* monoclinic Cu3(SeO3)2Br2 in C2/m, absolute temperature 300 K: r2SCAN+rVV10 median free path (heat carriers) 17 nm, median speed (heat carriers) 2.2 km/s, median lifetime (heat carriers) 5.6 ps